tetragonal Ir4Mg [I4/m] was studied in PBEsol, where its wavenumber of the lowest-lying optical phonon at the Brillouin zone centre (negative if imaginary) equals 139.8 cm-1.

Within PBEsol, orthorhombic Ag5IrSc6 [Cmmm] is found to have a wavenumber of the lowest-lying optical phonon at the Brillouin zone centre (negative if imaginary) of 38.59 cm-1.

orthorhombic MgNiSi [Pnma] was studied in PBEsol, where its wavenumber of the lowest-lying optical phonon at the Brillouin zone centre (negative if imaginary) equals 114.5 cm-1.

tetragonal AlFe5Mn2 [I4/mmm] was studied in PBEsol, where its wavenumber of the lowest-lying optical phonon at the Brillouin zone centre (negative if imaginary) equals 189.5 cm-1.

Within PBEsol, Fe2IrRh6 [C2/m] is found to have a wavenumber of the lowest-lying optical phonon at the Brillouin zone centre (negative if imaginary) of 107.3 cm-1.

tetragonal HfSb2ScTi2 [I4mm] was studied in PBEsol, where its wavenumber of the lowest-lying optical phonon at the Brillouin zone centre (negative if imaginary) equals 89.56 cm-1.

Within SevenNet-l3i5 (machine-learned potential), tetragonal Ge2NiYZn [I-4m2] is found to have a wavenumber of the lowest-lying optical phonon at the Brillouin zone centre (negative if imaginary) of -32.55 cm-1.

Within rVV10, rhombohedral I6Li2Te [R-3] is found to have a wavenumber of the lowest-lying optical phonon at the Brillouin zone centre (negative if imaginary) of 47.41 cm-1.

tetragonal Al2AsGaSb2 [I-4m2] was studied in PET-OMAD-S+D3(BJ) (machine-learned potential), where its wavenumber of the lowest-lying optical phonon at the Brillouin zone centre (negative if imaginary) equals 53.73 cm-1.

Within PBEsol, orthorhombic Fe2GeO5 [Cmcm] is found to have a wavenumber of the lowest-lying optical phonon at the Brillouin zone centre (negative if imaginary) of 58.44 cm-1.

Within r2SCAN, rhombohedral CSV2 [R-3m] is found to have a wavenumber of the lowest-lying optical phonon at the Brillouin zone centre (negative if imaginary) of 195.1 cm-1.

tetragonal Au2Ca2La [P4/mbm] was studied in PBEsol, where its wavenumber of the lowest-lying optical phonon at the Brillouin zone centre (negative if imaginary) equals 47.63 cm-1.

Within PBEsol, Sr4RhAg2 [C2/m] is found to have a wavenumber of the lowest-lying optical phonon at the Brillouin zone centre (negative if imaginary) of 46.85 cm-1.

Within PBEsol, tetragonal Fe8Pt [I4/mmm] is found to have a wavenumber of the lowest-lying optical phonon at the Brillouin zone centre (negative if imaginary) of 100.4 cm-1.

Within PET-OMat-S (machine-learned potential), hexagonal Co3FeSc2 [P63/mmc] is found to have a wavenumber of the lowest-lying optical phonon at the Brillouin zone centre (negative if imaginary) of 100.5 cm-1.

Within PBEsol, CdZn4S5 [Imm2] is found to have a wavenumber of the lowest-lying optical phonon at the Brillouin zone centre (negative if imaginary) of 52.64 cm-1.

Ta5Ru6Ni [Immm] was studied in SevenNet-l3i5 (machine-learned potential) (remark: doubtful: it relaxed to a cell whose proportions differ from the given one's by over 8%), where its wavenumber of the lowest-lying optical phonon at the Brillouin zone centre (negative if imaginary) equals -52.75 cm-1.

WMo10 [C2/m] was studied in EAM (force field), where its wavenumber of the lowest-lying optical phonon at the Brillouin zone centre (negative if imaginary) equals 89.21 cm-1.

Within SevenNet-l3i5 (machine-learned potential), orthorhombic CoGeMo [Pnma] is found to have a wavenumber of the lowest-lying optical phonon at the Brillouin zone centre (negative if imaginary) of 85.87 cm-1.

tetragonal ordered Y2Si0.5Ge0.5S [I-4m2] was studied in PBEsol, where its wavenumber of the lowest-lying optical phonon at the Brillouin zone centre (negative if imaginary) equals 98.27 cm-1.

Within SevenNet-0+D3(BJ) (machine-learned potential), rhombohedral AgCuF6 [R-3] is found to have a wavenumber of the lowest-lying optical phonon at the Brillouin zone centre (negative if imaginary) of 97.04 cm-1.

Within PET-MAD-S 1.6 (machine-learned potential), monoclinic Mg3SeTe2 [Cc] is found to have a wavenumber of the lowest-lying optical phonon at the Brillouin zone centre (negative if imaginary) of 44.10 cm-1.

Within PET-OMAD-S (machine-learned potential), Ti2MoAu [Fm-3m] is found to have a wavenumber of the lowest-lying optical phonon at the Brillouin zone centre (negative if imaginary) of 155.3 cm-1.

monoclinic N3WY [C2/m] was studied in SevenNet-0 (machine-learned potential) (remark: doubtful: it relaxed to a cell whose proportions differ from the given one's by over 8%), where its wavenumber of the lowest-lying optical phonon at the Brillouin zone centre (negative if imaginary) equals 69.91 cm-1.